* orthorhombic La-Ag-Pt-Al compound LaAgPt₂Al₂ [#66]: PET-OMat-S (machine-learned potential) (remark: doubtful: the cell and its end members may not have kept one structure) energy of mixing from LaAg3Al2 and LaPt3Al2 in the P6/mmm structure 10.82 meV/atom